DFT results

crystal & space group & system & theory & result \\
\hline
SrSiF6 & R-3 & - & DFT-PBEsol & formation energy -3.50 eV per atom \\
TiPtPb & F-43m & on the lattice of HfPtPb & AM05 & Poisson's ratio (Hill average) 0.328; longitudinal speed of sound in a polycrystal 3.591 km/s; transverse speed of sound in a polycrystal 1.818 km/s; elastic Debye temperature 216.8 K \\
K4NiPdTe4 & No. 12 & - & DFT-PBEsol & calculated smallest direct gap 0.592 eV \\
Ta8Sb & I4/mmm & - & MS-B86bl & volume 18.2 Å³ per atom \\